First-principles data

Compound & Space group & System & Theory & Remark & ΔE$_f$ [eV] \\
\hline
S$_2$Se$_6$TaW$_3$ & P$\bar{6}$m2, #187 & neutral Se-on-S antisite, 48-atom cell, chemical potentials of the pure elements & optPBE-vdW & doubtful: it includes the strain energy of another functional's geometry & 0.58 \\
BiCaCoLa$_2$ & P4/mmm, #123 & neutral native Bi interstitial, 30-atom cell, chemical potentials of the pure elements & r2SCAN meta-GGA & - & 1.66 \\
NiSi$_2$YZn & I$\bar{4}$m2, #119 & neutral native Zn interstitial, 25-atom cell, chemical potentials of the pure elements & DFT (PBEsol) & - & 3.30 \\
TaRu3Co2Al4 & Amm2 & neutral Ru vacancy (next to 4 Al, 2 Co, 4 Ru and 4 Ta), 40-atom cell, from the pure elements & DFT (PBEsol) & - & 1.92 \\